1. h-BN-like Al₀.₇₅Sc₀.₂₅N with 2.08% B substitution on the cation sublattice, layers constrained to be planar, zero external stress, random alloy modelled by one Al₃₅Sc₁₂BN₄₈ SQS: HSE06 on r2SCAN+rVV10 geometries (remark: not checked against measurements) energy relative to the wurtzite phase 116.2 meV per formula unit
2. layered hexagonal (held flat) AlN with B on 2.08% of the cation sites, stress-free, one quasi-random Al47BN48 cell: DFT-LDA (remark: not checked against measurements) energy relative to the wurtzite phase 202.5 meV per formula unit
3. AlN, layered hexagonal, buckling suppressed by constraint, cation-site dopants Ca (12.5%) and Zr (12.5%), zero external stress, random alloy modelled by one Al₃₆Ca₆Zr₆N₄₈ SQS: r²SCAN (remark: not checked against measurements) energy relative to the wurtzite phase 178.8 meV per formula unit
4. GaN in the NaCl (B1) structure containing 8.33% calcium and 4.17% tantalum on the metal sites, zero external stress, random alloy modelled by one Ga₄₂Ca₄Ta₂N₄₈ SQS: GGA-PBEsol (remark: the same calculation in r2SCAN+rVV10 missed its lab check) energy relative to the wurtzite phase 643.7 meV per formula unit
5. rock salt Al0.67Sc0.33N with Mg on 18.8% of the cation sites and compensating vacancies on 6.25% of the N sites, stress-free, one quasi-random Al23Sc16Mg9N45 cell: r2SCAN+rVV10 (remark: this method missed its lab check) energy relative to the wurtzite phase -64.9 meV per formula unit
6. Mg-substituted ZnO in the zinc blende structure, with a Mg cation site fraction of 50%, zero external stress, random alloy modelled by one Zn₂₄Mg₂₄O₄₈ SQS: HSE06 on r2SCAN+rVV10 geometries (remark: not checked against measurements) energy relative to the wurtzite phase 40.5 meV per formula unit
7. rock salt GaN with Hf on 18.8% of the cation sites and compensating vacancies on 6.25% of the cation sites, stress-free, one quasi-random Ga36Hf9N48 cell: GGA-PBEsol (remark: the same calculation in r2SCAN+rVV10 missed its lab check) energy relative to the wurtzite phase 391.0 meV per formula unit
8. zinc blende AlN with Sc on 20.8% of the cation sites, stress-free, one quasi-random Al38Sc10N48 cell: DFT-LDA (remark: not checked against measurements) energy relative to the wurtzite phase 85.2 meV per formula unit
9. AlN in the NaCl (B1) structure containing 6.25% zinc and 2.08% tungsten on the metal sites, zero external stress, random alloy modelled by one Al₄₄Zn₃WN₄₈ SQS: r²SCAN (remark: the same calculation in r2SCAN+rVV10 missed its lab check) energy relative to the wurtzite phase 351.8 meV per formula unit
10. Zn/O co-substituted zinc-blende AlN with cation-site Zn and anion-site O fractions of 8.33% and 8.33% respectively, zero external stress, random alloy modelled by one Al₄₄Zn₄N₄₄O₄ SQS: DFT-LDA (remark: not checked against measurements) energy relative to the wurtzite phase 33.1 meV per formula unit
11. rock-salt Al₀.₈₃Sc₀.₁₇N doped with 2.08 at.% Y (cation basis), zero external stress, random alloy modelled by one Al₃₉Sc₈YN₄₈ SQS: HSE06 on r2SCAN+rVV10 geometries (remark: the same calculation in r2SCAN+rVV10 missed its lab check) energy relative to the wurtzite phase 221.1 meV per formula unit
12. GaN, layered hexagonal, buckling suppressed by constraint, cation-site dopants Zn (8.33%) and Nb (4.17%), zero external stress, random alloy modelled by one Ga₄₂Zn₄Nb₂N₄₈ SQS: r2SCAN+rVV10 (remark: not checked against measurements) energy relative to the wurtzite phase 413.0 meV per formula unit
13. O-doped rock-salt (Fm3̄m) GaN with 6.25% O on the anion sublattice and 2.08% charge-compensating vacancies on the cation sublattice, relaxed lattice, Ga₄₇N₄₅O₃ simulation cell: r2SCAN+rVV10 (remark: this method missed its lab check) energy relative to the wurtzite phase 830.2 meV per formula unit
14. sphalerite-type GaN with Zn and Ta occupying 8.33% and 4.17% of the cation sublattice, respectively, zero external stress, random alloy modelled by one Ga₄₂Zn₄Ta₂N₄₈ SQS: GGA-PBEsol (remark: not checked against measurements) energy relative to the wurtzite phase 43.5 meV per formula unit
15. rock-salt Al₀.₇₅Sc₀.₂₅N doped with 12.5 at.% In (cation basis), zero external stress, random alloy modelled by one Al₃₀Sc₁₂In₆N₄₈ SQS: GGA-PBEsol (remark: the same calculation in r2SCAN+rVV10 missed its lab check) energy relative to the wurtzite phase 164.7 meV per formula unit
16. rock salt GaN with Lu on 4.17% of the cation sites, stress-free, one quasi-random Ga46Lu2N48 cell: HSE06 on r2SCAN+rVV10 geometries (remark: the same calculation in r2SCAN+rVV10 missed its lab check) energy relative to the wurtzite phase 883.7 meV per formula unit
17. h-BN-like AlN with 16.7% Er substitution on the cation sublattice, layers constrained to be planar, zero external stress, random alloy modelled by one Al₄₀Er₈N₄₈ SQS: r2SCAN+rVV10 (remark: not checked against measurements) energy relative to the wurtzite phase 230.8 meV per formula unit
18. rock-salt AlN doped with 33.3 at.% Cr (cation basis), zero external stress, random alloy modelled by one Al₃₂Cr₁₆N₄₈ SQS: r²SCAN (remark: the same calculation in r2SCAN+rVV10 missed its lab check; a structure has almost no gap, so the k-mesh may be too coarse; an electronic state is unsure; sensitive to the k-mesh or electronic state) energy relative to the wurtzite phase -85.2 meV per formula unit
19. rs-AlN doped with 4.17 cation% Ti and 4.17 anion% C, zero external stress, random alloy modelled by one Al₄₆Ti₂C₂N₄₆ SQS: GGA-PBEsol (remark: the same calculation in r2SCAN+rVV10 missed its lab check) energy relative to the wurtzite phase 188.1 meV per formula unit
20. rock salt Al0.83Sc0.17N with Lu on 16.7% of the cation sites, stress-free, one quasi-random Al32Sc8Lu8N48 cell: r2SCAN+rVV10 (remark: this method missed its lab check) energy relative to the wurtzite phase 167.5 meV per formula unit
21. h-BN-like Al₀.₇₅Sc₀.₂₅N with 33.3% Ga substitution on the cation sublattice, layers constrained to be planar, zero external stress, random alloy modelled by one Al₂₀Ga₁₆Sc₁₂N₄₈ SQS: r2SCAN+rVV10 (remark: not checked against measurements) energy relative to the wurtzite phase 202.9 meV per formula unit
22. h-BN-like AlN with 37.5% Sc substitution on the cation sublattice, layers constrained to be planar, zero external stress, random alloy modelled by one Al₃₀Sc₁₈N₄₈ SQS: HSE06 on r2SCAN+rVV10 geometries (remark: not checked against measurements) energy relative to the wurtzite phase 54.7 meV per formula unit
23. sphalerite-type GaN with Ca and Zr occupying 16.7% and 16.7% of the cation sublattice, respectively, zero external stress, random alloy modelled by one Ga₃₂Ca₈Zr₈N₄₈ SQS: DFT-LDA (remark: not checked against measurements; sensitive to the k-mesh or electronic state) energy relative to the wurtzite phase 45.3 meV per formula unit
24. sphalerite-type GaN with Zn and Hf occupying 8.33% and 8.33% of the cation sublattice, respectively, zero external stress, random alloy modelled by one Ga₄₀Zn₄Hf₄N₄₈ SQS: HSE06 on r2SCAN+rVV10 geometries (remark: not checked against measurements) energy relative to the wurtzite phase 14.4 meV per formula unit
25. Gd-substituted Al₀.₈₃Sc₀.₁₇N in the zinc blende structure, with a Gd cation site fraction of 4.17%, zero external stress, random alloy modelled by one Al₃₈Sc₈Gd₂N₄₈ SQS: DFT-LDA (remark: not checked against measurements) energy relative to the wurtzite phase 77.9 meV per formula unit
26. nonpolar layered hexagonal ZnO in which the layers are held flat and magnesium substitutes for 50% of all cations while occupying only alternate basal layers, relaxed lattice, Zn₂₄Mg₂₄O₄₈ simulation cell: DFT-LDA (remark: not checked against measurements) energy relative to the wurtzite phase -1.3 meV per formula unit
27. graphitic-like hexagonal GaN (planarity enforced) with all-Sc cation columns along c making up 16.7% of the cation sites, relaxed lattice, Ga₄₀Sc₈N₄₈ simulation cell: GGA-PBEsol (remark: not checked against measurements) energy relative to the wurtzite phase 322.1 meV per formula unit
28. h-BN-like Ga₀.₇₅Sc₀.₂₅N with 4.17% Gd substitution on the cation sublattice, layers constrained to be planar, zero external stress, random alloy modelled by one Ga₃₄Sc₁₂Gd₂N₄₈ SQS: HSE06 on r2SCAN+rVV10 geometries (remark: not checked against measurements) energy relative to the wurtzite phase 257.2 meV per formula unit
29. rock salt Al0.75Sc0.25N with P on 8.33% of the anion sites, zero external stress, random alloy modelled by one Al₃₆Sc₁₂P₄N₄₄ SQS: DFT-LDA (remark: the same calculation in r2SCAN+rVV10 missed its lab check) energy relative to the wurtzite phase 190.6 meV per formula unit
30. B-substituted AlN in the zinc blende structure, with a B cation site fraction of 12.5%, zero external stress, random alloy modelled by one Al₄₂B₆N₄₈ SQS: GGA-PBEsol (remark: not checked against measurements) energy relative to the wurtzite phase 36.5 meV per formula unit
31. rock-salt ZnO doped with 25 at.% Sr (cation basis), zero external stress, random alloy modelled by one Zn₃₆Sr₁₂O₄₈ SQS: r2SCAN+rVV10 (remark: this method missed its lab check) energy relative to the wurtzite phase 124.2 meV per formula unit
32. In-substituted AlN in the zinc blende structure, with an In cation site fraction of 25%, zero external stress, random alloy modelled by one Al₃₆In₁₂N₄₈ SQS: HSE06 on r2SCAN+rVV10 geometries (remark: not checked against measurements) energy relative to the wurtzite phase -13.8 meV per formula unit